Calculated properties

According to r2SCAN on HSE06 geometries, Mo replacing Al (Mo<sub>Al</sub>) in wurtzite AlN in P6<sub>3</sub>mc, No. 186 (charge +2, spin 1/2, about Cs symmetry, nucleus: Al with 4 N at 1.86 to 1.96 Å, 3.08 Å from the atom with the most spin, mean of 2 alike) has a ²⁷Al C<sub>Q</sub> of 9.48 MHz and an atomic spin population (Voronoi partitioning) of 0.008 electrons. At the PBEsol on HSE06 geometries level, a Hf–Mg defect pair (Hf<sub>Al</sub>–Mg<sub>Al</sub>) in alpha-Al<sub>2</sub>O<sub>3</sub> (charge +1, spin 1/2, about C1 symmetry, nucleus: Al with 6 O at 1.85 to 1.96 Å, 1.94 Å from the atom with the most spin) shows a ²⁷Al C<sub>Q</sub> of 3.05 MHz and an atomic spin population (Voronoi partitioning) of -0.003 electrons.